First-principles data

crystal & symmetry & case & method & remark & result \\
\hline
hydroxylated α-cristobalite SiO2(101) (single silanols, 4.9 OH/nm²) & - & reaction O-Zr(C5H5)(NMe2)(OH)* + H2O → O-Zr(C5H5)(OH)2* + HNMe2 (co-reactant's ligand exchange; following O-H* + ZrCp(NMe2)3 → O-Zr(C5H5)(NMe2)2* + HNMe2 and then O-Zr(C5H5)(NMe2)2* + H2O → O-Zr(C5H5)(NMe2)(OH)* + HNMe2; the grafted Zr is bonded to one O of the surface), cell area 1.63 nm² & transition-state theory on r2SCAN+rVV10 & this method missed its lab check on barriers & log10(k/s⁻¹) from the adsorbed state at 100 °C 9.3; log10(k/s⁻¹) from the adsorbed state at 200 °C 10.4; log10(k/s⁻¹) from the adsorbed state at 300 °C 11.0; log10(k/s⁻¹) from the adsorbed state at 400 °C 11.5 \\
InAl3As4 & P-43m & interstitial Mo, an ordered alloy & r2SCAN & - & minimum Mo–Al interatomic distance in charge state +3 2.70 Å; minimum Mo–Al interatomic distance in charge state +2 2.59 Å; minimum Mo–Al interatomic distance in charge state +1 2.57 Å; minimum Mo–Al interatomic distance in charge state 0 2.55 Å \\
decomposition of surface-bound Rh(CH2CHCH2)(CO)2 to surface-bound Rh(CH2CHCH)(CO)2 and H on Rh(211) with 1.9 coadsorbed CH2CHCH2 per nm² & - & supercell area of 1.07 nm² & harmonic transition-state theory on optB88-vdW//rev-vdW-DF2 & the same calculation in rev-vdW-DF2 missed its lab check on clean surfaces' barriers; the layer rearranges into a higher form than its reference, and a lower one may exist; may be too fast, as any rise to the separated fragments isn't counted & log10(k_f/s⁻¹) at 200 °C 9.2; log10(k_f/s⁻¹) at 300 °C 9.8; log10(k_f/s⁻¹) at 400 °C 10.2 \\
amorphous In-Zn oxide (In:Zn = 1:5) & - & Zn atom (bonded to 4 O; 2.99 Å from the defect) at interstitial H (charge -1; as H on metal; nearest metals In at 1.8 Å, Zn at 1.8 Å, Zn at 2.8 Å, Zn at 2.9 Å and Zn at 3.0 Å) & r2SCAN & not checked against measurements; a learned potential made the glass; usually not the lowest form at this charge; without the cell's charged background, about 0.2 eV higher per unit of positive charge; with the core hole its sign may differ & initial-state ΔBE(Zn 1s) vs. the Zn mean in the defect-free film -0.28 eV; initial-state Zn 1s core-level binding energy shift relative to the same atom in the defect-free structure -0.05 eV \\
Si & - & Ga(Si)-Ga(Si) pair, net spin moment: 0 μB for charge 0, 1 μB for charge -1 & HSE06 & such values missed their lab check & PL band width W(0 K) for electron capture by the 0 state 0.18 eV; emission FWHM at 0 K for hole capture in charge state -1 0.13 eV \\
amorphous Ga-Zn-O with Ga:Zn = 2:1 & - & Zn atom (bonded to 5 O at 2.03 to 2.17 Å), quenched sample no. 3, free of defects & r2SCAN & such values missed their lab check; a learned potential made the glass & C_Q(⁶⁷Zn) 18.2 MHz; EFG tensor asymmetry 0.63 \\
a parallel bilayer of CdI2-type ZnBr2 on ZrSe2 in AbC CaB stacking & - & sites lettered from the bottom, anions in capitals, strained to a common lattice & HSE06-D3(BJ) on r2SCAN+rVV10 geometries & not checked against measurements; sensitive to the layer spacing, which this method didn't relax & energy difference ΔE from the AbC AbC configuration 98.54 meV per unit cell \\
[Cd(C2H4NO2)2(H2O)2] dissolved in water & - & distorted octahedral, singlet, ligand bound by 2 amine N and 2 carboxyl O; ligand, in any protonation state: glycinate & ωB97M-V/SMD//B3LYP-D4 with no outer waters & - & orbital energy of the HOMO -9.736 eV; energy of the lowest unoccupied molecular orbital (which may be diffuse) 0.622 eV; continuum solvation free energy ΔG_solv -290.1 kJ mol⁻¹; dipole magnitude 22.87 D \\
clean NiAl(110) surface & - & ordered monolayer of the phosphonic acid C10H6F17O3P (R-PO(OH)2 → RPO3H* + ½ H2, R = 1H,1H,2H,2H-perfluorodecyl), areal density 2.47 nm⁻², 2-molecule supercell & optB88-vdW on rev-vdW-DF2 geometries & not checked against measurements & energy of reaction per attached molecule starting from the unfunctionalised substrate and the gas (negative if downhill) -3.46 eV \\
planar-constrained hexagonal h-GaN with 8.33% of the cations replaced by Be and 8.33% by Ti & - & fully relaxed Ga40Be4Ti4N48 supercell, one special quasi-random structure & HSE06 on r2SCAN+rVV10 geometries & not checked against measurements & VBO vs. wurtzite phase, anion-site alignment 0.49 eV; conduction band minimum relative to that of the wurtzite phase, anion-aligned 0.35 eV \\
4H-SiC & #186 & Cl(C)-Ga(Si) pair, most favourable atomic arrangement for each defect charge & HSE06 & not checked against measurements & donor level (+/0) above E_v 2.44 eV; pressure coefficient of the (+1/0) charge transition level with respect to the valence band edge 5 meV/GPa; pressure coefficient of E_C − ε(+1/0) -3 meV/GPa \\
ZnTe & - & Fe(i) defect & DD-RSH-CAM & a lower state may be missing; this method missed its lab check on levels & ZPL of the conduction-band-to-defect transition (initial charge state +2) 1.52 eV; E_rel (e⁻ capture at q = +2) 0.19 eV; avg. phonon energy (e⁻ capture at q = +2) 22 meV; lower limit of the Huang-Rhys parameter for electron capture at q = +2 8.9; classical CC-diagram barrier to nonradiative electron trapping by a defect of charge +2 2.30 eV; vertical emission energy for radiative electron capture by the +2 state 1.33 eV \\
RuCl* + H* → Ru* + HCl* over the Al/Ru-terminated RuAl (110) surface & - & - & optB88-vdW//rev-vdW-DF2 & this method puts whole depositions too far uphill & energy of reaction with all species adsorbed separately 1.90 eV \\
restructured C54 TiSi2(001) with 11.5 I nm⁻² adsorbed on the initially bare surface & - & reaction I(g) → I(surface), 1.57 nm² supercell & RPBE//r2SCAN+rVV10 & not checked against measurements; a rebuilt layer, which a real surface needn't reach & average reaction energy from zero to this coverage -1.72 eV \\
vacancy-compensated Sr-doped Hf0.5Zr0.5O2 in the antipolar Pbca structure, 3.12% Sr on cation sites, 1.56% V_O on O sites & - & ε_xx = ε_yy = +1% referred to the polar phase's (111) plane, this phase's own lowest-energy orientation, one SQS realization, Zr16Hf15SrO63 & LDA & not checked against measurements & min(a_pc, b_pc, c_pc) 5.010 Å; pseudocubic lattice parameter b_pc, with a_pc ≤ b_pc ≤ c_pc 5.061 Å; longest pseudocubic lattice constant 5.230 Å \\
AlN(0001) with 0.75 F per top-layer Al atom & - & Cl atom (bonded to Ti; one of 2 alike) of intact adsorbed TiCl4, at a coverage of 1.00/nm² & r2SCAN ΔSCF on r2SCAN+rVV10 geometries & not checked against measurements; the slab has an unscreened polarization field; a bond of the surface opens & Cl 2p3/2 BE shift (reference: Cl attached to Ti in TiCl4 vapor) -0.99 eV; Cl 2p3/2 binding-energy shift excluding final-state relaxation, relative to Cl bound to Ti in gaseous TiCl4 0.23 eV; final-state term of ΔBE(Cl 2p3/2) vs. gas-phase TiCl4 (reference Cl bonded to Ti) -1.22 eV \\